Formula; Space group; Case; Theory; Remark; Result; experiment
Ca4Pt2Pd (10-11) surface; R-3m; 8.3 Å thick layer; LDA; -; WF 2.71 eV; -
ScPtAgZn (110) surface; F-43m; 6.8 Å thick layer; HSE06; -; DOS near EF (about ±0.2 eV) 0.490 states/eV per atom; -
zinc-blende InSb; F-43m; -; r²SCAN; -; "a-axis lattice constant 6.558 Å; mass density 5.571 g cm⁻³; ⟨dNN⟩ 2.840 Å; average distance from Sb to its 4 nearest neighbors 2.840 Å"; a = 6.48 Å (cubic), density 5.79 g/cm³ (single crystal, 298 K)
MgZnSi2O6 (110) surface; C2/c; 12.9 Å thick layer; HSE06; -; valence band maximum below the vacuum level 8.07 eV; -
MgZn2O3 (11-20) surface; P-3m1; 4.5 Å thick layer; PET-OMat-S (machine-learned potential); -; E_surf 1.71 J m⁻²; -
HfTi5Zr2O2; I4/mmm; -; LAK; doubtful: it includes the strain energy of another functional's geometry; ΔH_mix relative to Hf3ZrO (Pm-3m) and Ti3ZrO (Pm-3m) 12.93 meV/atom; -
calcium pyroselenite (CaSe2O5); C2/c; (001) slab, 8.0 Å thick layer; r2SCAN+D3(BJ); -; E_surf 0.38 J m⁻²; -
full-Heusler MnCo2Al; -; Bi substitutional on Mn, 1 out of 8; r²SCAN; -; substitution energy E_sub 2.85 eV; -
CsZnAs (11-20) surface; P-6m2; 8.4 Å thick layer; PBEsol; -; E_surf 0.35 J m⁻²; -
Ba3SrBi2S; Immm; -; LDA; -; mean atomic volume 39.8 Å3/atom; -
Ga2SbS4 (100) surface; I4/m; 7.2 Å thick layer; AM05; doubtful: it includes the strain energy of another functional's geometry; E_surf 0.16 J m⁻²; -
AsSBr; P2_1/m; -; BEEF-vdW; -; mean atomic volume 28.4 Å3/atom; -
β-plumbic oxide (100) surface; P4_2/mnm; 12.5 Å thick layer; rVV10; doubtful: it includes the strain energy of another functional's geometry; E_surf 0.98 J m⁻²; -
Sr4CaTe5 (110) surface; I4/mmm; 9.8 Å thick layer; N12; -; conduction band minimum below the vacuum level 2.33 eV; -
BaIrGaO6; P312; -; MACE-MPA-0 (machine-learned potential); -; bulk elastic modulus 74 GPa; -
La3RuIn; R3c; Pb substitutional on In, 1 out of 6; r²SCAN; -; substitution energy E_sub -0.45 eV; -